Simulation summary

[MACE-MPA-0 (machine-learned potential)] WPd3 in I4/mmm, No. 139, at 5 GPa: mean atomic volume = 14.9 A^3/atom